First-principles data

a-HfO2 functionalized with OH at 6.7 groups/nm², surface Hf atom (bonded to 6 O, and to Cl of the adsorbate; 3.1 Å below the adsorbate-free surface's top heavy atom) beside intact adsorbed Si2Cl6, coverage 0.84 per nm²; r2SCAN ΔSCF on r2SCAN+rVV10 geometries (remark: its lab check passed, but had no case like this; one small patch, and a learned potential made the glass; its calibration, in a metal, may not carry over; at best metastable, as a reacted form is lower; less sure for a transition metal in a compound); binding energy E_b of the hafnium 4f7/2 level with respect to the vacuum level of the surface without adsorbates (calibrated to one measured line) 21.07 eV
β-Si3N4 (0001) surface without adsorbates, Hf atom (bonded to 4 N, and to 3 N of the surface) of intact adsorbed Hf(NEtMe)4, coverage 0.67 per nm²; HSE06 ΔSCF on r2SCAN+rVV10 geometries (remark: its lab check passed, but had no case like this; the surface is metastable, as it has a lower form; partly dissociated, with a bond stretched by over 18%; its calibration, in a metal, may not carry over; less sure, as electrons probably drifted into a level that the hole pulls down; less sure for a transition metal in a compound); binding energy E_b of the hafnium 4f7/2 level with respect to the vacuum level of the surface without adsorbates (calibrated to one measured line) 22.15 eV
wurtzite ZnO(10-10) hydroxylated to 3.0 terminal and 3.0 bridging OH plus 3.0 adsorbed H2O per nm², Hf atom (in C6H18HfN3; bonded to 3 N, and to 2 O of the surface) of the adsorbed product of the step O-H* + Hf(NMe2)4 → O-Hf(NMe2)3* + HNMe2, coverage 0.75 per nm²; PBEsol ΔSCF on r2SCAN+rVV10 geometries (remark: its lab check passed, but had no case like this; its calibration, in a metal, may not carry over; the product may have lower forms; less sure for a transition metal in a compound); binding energy E_b of the hafnium 4f7/2 level with respect to the vacuum level of the surface without adsorbates (calibrated to one measured line) 19.57 eV
amorphous Si2N2O surface bearing 1.7 NH2, 3.4 OH and 3.4 NH nm⁻², Hf atom (bonded to 4 I, and to O of the surface) of intact adsorbed HfI4, coverage 0.85 per nm²; HSE06 ΔSCF on r2SCAN+rVV10 geometries (remark: its lab check passed, but had no case like this; one small patch, and a learned potential made the glass; the surface is metastable, as it has a lower form; its calibration, in a metal, may not carry over; a bond of the surface opens; less sure for a transition metal in a compound); binding energy E_b of the hafnium 4f7/2 level with respect to the vacuum level of the surface without adsorbates (calibrated to one measured line) 21.12 eV
clean NiSi(010) slab (Miller indices referred to the Pnma cell with b shortest), Hf atom (bonded to 3 N and 5 C) of intact adsorbed HfCp(NMe2)3, coverage 0.44 per nm²; PBEsol ΔSCF on r2SCAN+rVV10 geometries (remark: its lab check passed, but had no case like this; the thin slab distorts; the surface is metastable, as it has a lower form; its calibration, in a metal, may not carry over; less sure for a transition metal in a compound); Hf 4f7/2 core-level binding energy relative to E_F (calibrated against one experimental peak) 15.89 eV
TiN(111) covered by 2/3 ML O + 1/3 ML OH, both on the N sites that continue the bulk lattice, Hf atom (in C11H24HfN3, which has no bond to the surface; bonded to 3 N and 5 C) of reacted HfCp(NMe2)3 (turned into C11H24HfN3 (with H from the slab, with no bond to the surface)), coverage 0.62 per nm²; RPBE ΔSCF on r2SCAN+rVV10 geometries (remark: its lab check passed, but had no case like this; an idealized termination; its calibration, in a metal, may not carry over; other products may be lower; a charge-transfer final state, so the main line may lie higher; less sure for a transition metal in a compound); Hf 4f7/2 core-level binding energy relative to E_F (calibrated against one experimental peak) 16.47 eV
clean Pt(111) surface, Hf atom (bonded to 4 Cl, and to 2 Pt of the surface) of intact adsorbed HfCl4, coverage 0.94 per nm²; RPBE ΔSCF on r2SCAN+rVV10 geometries (remark: its lab check passed, but had no case like this; its calibration, in a metal, may not carry over; less sure for a transition metal in a compound); Hf 4f7/2 core-level binding energy relative to E_F (calibrated against one experimental peak) 15.66 eV
hydroxylated anatase TiO2(001) slab with 4.7 terminally bound OH per nm² of surface, Hf atom (bonded to 4 Cl, and to 2 O of the surface) of intact adsorbed HfCl4, coverage 0.78 per nm²; HSE06 ΔSCF on r2SCAN+rVV10 geometries (remark: its lab check passed, but had no case like this; the real surface's full reconstruction is left out; its calibration, in a metal, may not carry over; less sure for a transition metal in a compound); binding energy E_b of the hafnium 4f7/2 level with respect to the vacuum level of the surface without adsorbates (calibrated to one measured line) 23.01 eV
amorphous Ta2O5 with 4.7 OH per nm², Hf atom (bonded to 4 Cl, and to 2 O of the surface) of intact adsorbed HfCl4, coverage 0.79 per nm²; PBEsol ΔSCF on r2SCAN+rVV10 geometries (remark: its lab check passed, but had no case like this; one small patch, and a learned potential made the glass; the surface is metastable, as it has a lower form; its calibration, in a metal, may not carry over; less sure for a transition metal in a compound); binding energy E_b of the hafnium 4f7/2 level with respect to the vacuum level of the surface without adsorbates (calibrated to one measured line) 21.34 eV
bare Si(100) p(2×2) surface with tilted dimers, Hf atom (bonded to 4 N, and to 2 Si of the surface) of intact adsorbed Hf(NEtMe)4, coverage 0.42 per nm²; HSE06 ΔSCF on r2SCAN+rVV10 geometries (remark: its lab check passed, but had no case like this; its calibration, in a metal, may not carry over; less sure, as electrons probably drifted into a level that the hole pulls down; less sure for a transition metal in a compound); binding energy E_b of the hafnium 4f7/2 level with respect to the vacuum level of the surface without adsorbates (calibrated to one measured line) 21.14 eV